Simulation summary

Compound; System; Functional; Shortest Sc-Ru distance [Å]; Bader charge of the Sc solute [e]; Expansion normal to the boundary, relative to the clean one [Å]
Sc at the (10-11)[1-210] symmetric tilt grain boundary in hcp Ru; substituting for Ru, 2.53 solute atoms per nm²; r2SCAN; 2.65; 1.51; 0.08